DFT results

Q: What does PBEsol give for Ba2FeNbO6 in No. 123 (uniaxial [001] strain of +2.4%) (remark: not the ground state)?
A: The density of states within about 0.2 eV of the Fermi energy is 0.247 states/eV per atom, the spin polarization near the Fermi level is -46.74 %, the highest spin moment of any atom is 3.092 μ_B, the E_strained − E_unstrained is 2.897 meV/atom and the uniaxial stress (tension positive) is 2.879 GPa.

Task: estimate the PBE result for FePtNi in No. 156 (-0.5% (0001) biaxial strain).
Answer: density of states within about 0.2 eV of the Fermi energy 0.875 states/eV per atom, average vF 4.010 10⁵ m/s, spin polarization near the Fermi level -58.42 %, highest spin moment of any atom 2.818 μ_B, E_strained − E_unstrained 0.814 meV/atom and mean in-plane stress (negative in compression) -2.060 GPa

Q: What does r2SCAN give for Pt2Pd3Ge2Si3 in P3m1 (at 5 GPa)?
A: The density of states within about 0.2 eV of the Fermi energy is 0.381 states/eV per atom.

Task: estimate the rev-vdW-DF2 result for InBP2 in No. 187 (remark: doubtful).
Answer: density of states within about 0.2 eV of the Fermi energy 0.204 states/eV per atom